{"compound": "CoNi₂Ga intermetallic", "space_group": "P4/mmm, tetragonal", "method": "AM05", "volume [Å³ per atom]": 11.0}